Am(BF$_4$)$_2$ (C2/m); r²SCAN; energy separation to the next valence band of the same spin 0.00 eV
CaMn$_2$O$_4$ (Pnma); r2SCAN+U; energy separation to the next valence band of the same spin 0.00 eV
Mg$_3$NiO$_4$ (Pm-3m); r2SCAN+U; energy separation to the next valence band of the same spin 0.00 eV
KTlTcF$_6$ (P-31c); r²SCAN; energy separation to the next valence band of the same spin 0.00 eV
Tl3AgMn2Cl8 (P-3m1); r2SCAN+U+rVV10; energy separation to the next valence band of the same spin 0.18 eV
NiGa$_2$Cl$_8$ (C2/c); r2SCAN+U+rVV10; energy separation to the next valence band of the same spin 0.00 eV
KEuP$_3$O$_9$ (P-6c2); r²SCAN; energy separation to the next valence band of the same spin 0.00 eV
HgPu$_2$Br$_6$ (C2/m); r2SCAN+rVV10; energy separation to the next valence band of the same spin 0.04 eV
Rb$_2$CeNpN$_4$ (P2/m); r²SCAN; energy separation to the next valence band of the same spin 0.28 eV
Mg$_{14}$NiCrO$_{16}$ (Pmmm); r2SCAN+U; energy separation to the next valence band of the same spin 1.85 eV
Ba$_2$MnTeO$_6$ (Fm-3m); r2SCAN+U; energy separation to the next valence band of the same spin 0.85 eV
Mn5O8 (C2/m); r2SCAN+U; energy separation to the next valence band of the same spin 0.21 eV
SrCuCmSe3 (Cmcm); r2SCAN+rVV10; energy separation to the next valence band of the same spin 0.00 eV
Zn2CrTa2O8 (C2/c); r2SCAN+U; energy separation to the next valence band of the same spin 1.13 eV
La3FeWO6S3 (P63/m); r²SCAN; energy separation to the next valence band of the same spin 0.00 eV
La$_2$ZnMoO$_6$ (P-1); r2SCAN+U; energy separation to the next valence band of the same spin 0.01 eV
CrO(PO4) (P-1); r2SCAN+U; energy separation to the next valence band of the same spin 0.00 eV
Rb$_2$MgNiH$_6$ (P-3m1); r²SCAN; energy separation to the next valence band of the same spin 0.13 eV
NaHgOsO$_4$ (Cmcm); r2SCAN+rVV10; energy separation to the next valence band of the same spin 0.00 eV
Li$_4$ZrRuO$_6$ (C2); r²SCAN; energy separation to the next valence band of the same spin 0.60 eV
KGdBeS$_3$ (Cmcm); r²SCAN; energy separation to the next valence band of the same spin 0.00 eV
Eu(BH$_4$)$_3$ (Fm-3c); r²SCAN; energy separation to the next valence band of the same spin 0.00 eV
C$_{26}$H$_{38}$CuN$_4$O$_8$ (P1); r2SCAN+rVV10; energy separation to the next valence band of the same spin 0.85 eV; energy distance to the opposite-spin VBM 0.58 eV
Na$_2$AgZrF$_8$ (Cmmm); r²SCAN; energy separation to the next valence band of the same spin 0.42 eV